Simulation summary

[DFT-HSE06] wurtzite ZnO, V_{Zn}–In_{Zn} center, charge 0, spin 1/2, about C1 symmetry, nucleus: Zn with 4 O at 1.93 to 2.00 Å, 2.0 Å from the atom with the most spin (remark: the isotropic part lacks core polarization): isotropic hyperfine coupling constant of ⁶⁷Zn = -18.7 MHz, ⁶⁷Zn dipolar hyperfine coupling T (A∥ = a_iso + 2T) = -1.71 MHz
[r2SCAN on HSE06 geometries] InGaZnO4 in P2/m, #10, V_{Ga}–Sn_{In} center, Ga and Zn ordered in rows, charge -1, spin 1/2, on the In site with 6 O at a mean 2.19 Å, about C1 symmetry, nucleus: Zn with 4 O at 1.94 to 2.00 Å, 1.97 Å from the atom with the most spin (remark: the isotropic part lacks core polarization): isotropic hyperfine coupling constant of ⁶⁷Zn = -19.5 MHz, ⁶⁷Zn dipolar hyperfine coupling T (A∥ = a_iso + 2T) = -2.61 MHz
[DD-PBE0 on HSE06 geometries] diamond cubic Si in Fd-3m, As on Si's site next to Zn on Si's site, charge 0, spin 1/2, about Cs symmetry, nucleus: Zn with 3 Si at 2.34 to 2.42 Å and 1 As at 2.45 Å, part of the defect, 2.41 Å from the atom with the most spin (remark: the isotropic part lacks core polarization): isotropic hyperfine coupling constant of ⁶⁷Zn = -13.7 MHz, ⁶⁷Zn dipolar hyperfine coupling T (A∥ = a_iso + 2T) = 9.04 MHz